Calculated properties

With LDA, we obtain for Bi<sub>3</sub>YSe<sub>4</sub> [Pm-3m] (remark: doubtful: it includes the strain energy of another functional's geometry) an energy of mixing from BiSe and YSe in the Fm-3m structure of 89.64 meV/atom.